According to r²SCAN, a neutral Cr vacancy (site 2 of 2) in Mo5Cr3N8 (space group Pmm2) (32-atom cell) has an average outward displacement of the defect's nearest neighbors of 0.095 Å and a maximum atomic displacement in the host lattice of 0.115 Å.

At the r²SCAN level, a neutral vacant Te site (Va<sub>Te</sub>) (4-fold site) in monoclinic Sr<sub>2</sub>Bi<sub>2</sub>O<sub>2</sub>Te<sub>3</sub> (space group C2/m, no. 12) (27-atom simulation cell) shows an average outward displacement of the defect's nearest neighbors of -0.291 Å and a maximum atomic displacement in the host lattice of 0.432 Å.

According to r²SCAN, a neutral vacant Sn site (Va<sub>Sn</sub>) in tetragonal NbPt<sub>6</sub>Sn (space group P4/mmm, no. 123) (32-atom simulation cell) has an average outward displacement of the defect's nearest neighbors of -0.037 Å and a maximum atomic displacement in the host lattice of 0.069 Å.

According to r²SCAN, a neutral vacant U site (Va<sub>U</sub>) in tetragonal U<sub>2</sub>W (space group I4/mmm, no. 139) (27-atom simulation cell) has an average outward displacement of the defect's nearest neighbors of -0.037 Å and a maximum atomic displacement in the host lattice of 0.093 Å.

At the r²SCAN level, a neutral Ir vacancy in IrO2 (space group P42/mnm) (24-atom cell) shows an average outward displacement of the defect's nearest neighbors of 0.101 Å and a maximum atomic displacement in the host lattice of 0.140 Å.

At the GGA-PBEsol level, a neutral vacant Ir site (Va<sub>Ir</sub>) in orthorhombic Sr<sub>2</sub>IrGe (space group Amm2, no. 38) (32-atom simulation cell) shows an average outward displacement of the defect's nearest neighbors of 0.005 Å and a maximum atomic displacement in the host lattice of 0.141 Å.

At the r²SCAN level, a neutral vacant K site (Va<sub>K</sub>) in tetragonal CsK<sub>2</sub>RhO<sub>2</sub> (space group I4/mmm, no. 139) (30-atom simulation cell) shows an average outward displacement of the defect's nearest neighbors of 0.175 Å and a maximum atomic displacement in the host lattice of 0.554 Å.

According to r²SCAN, a neutral vacant O site (Va<sub>O</sub>) (next to 2 Ta) in trigonal K<sub>3</sub>TiTa<sub>2</sub>O<sub>9</sub> (space group P-3m1, no. 164) (30-atom simulation cell) has an average outward displacement of the defect's nearest neighbors of 0.267 Å and a maximum atomic displacement in the host lattice of 0.267 Å.